First-principles data

α-cristobalite SiO2(101) with 4.9 single silanols per nm², reaction O-Hf(NEtMe)3* + H2S → O-Hf(NEtMe)2(SH)* + HNEtMe (co-reactant's ligand exchange; following O-H* + Hf(NEtMe)4 → O-Hf(NEtMe)3* + HNEtMe; the grafted Hf is bonded to one O and one OH of the surface), 1.63 nm² cell by RPBE//r2SCAN+rVV10 (remark: r2SCAN+rVV10 missed its lab check on barriers; a lower path may exist; the saddle may be that of another motion) => ΔE‡ (largest minimum-to-saddle-point energy rise) 0.42 eV, TS energy vs. separated reactants 0.50 eV, reverse activation barrier, largest minimum-to-saddle rise 0.66 eV
monoclinic HfO2, Al–Ti complex (Al_Hf–Ti_Hf), charge 0, spin 1/2, about C1 symmetry, nucleus: Hf with 7 O at 2.02 to 2.26 Å, 2.26 Å from the atom with the most spin by HSE06 (remark: a lower, rearranged state exists; the isotropic part lacks core polarization) => hafnium-177 hyperfine interaction tensor eigenvalue closest to zero -15.7 MHz, hafnium-177 hyperfine interaction tensor eigenvalue with the middle absolute value -16.2 MHz, ¹⁷⁷Hf HFC principal value A_ii (greatest in magnitude) -18.5 MHz